First-principles data

Calculations on In2GaAsBi2 (space group Imm2) with DFT (r2SCAN) yield a D_calc of 6.707 g/cc, an avg. NN distance rNN of 2.660 Å, a length of lattice vector a of 4.496 Å, a unit-cell edge length b of 13.62 Å, a unit-cell edge length c of 6.405 Å and a ⟨dNN⟩ (Bi site, 4-fold coordination) of 2.857 Å. With DFT-PBEsol, we obtain for Al2Ga2N3P (space group P3m1) (+1.6% biaxial strain in the (0001) plane) a V/N of 13.0 Å³/atom.